According to r2SCAN on HSE06 geometries, the phosphorus-hafnium pair (P_Ge–Hf_Ge) in α-quartz GeO₂ (P3₁21) (defect charge 0, electron spin 1/2, point symmetry ~C1) (remark: this charge is never the stable one) has a total germanium spin population of 0.54 electrons, a total hafnium spin population of 0.01 electrons, a total oxygen spin population of 0.45 electrons and a total phosphorus spin population of 0.00 electrons.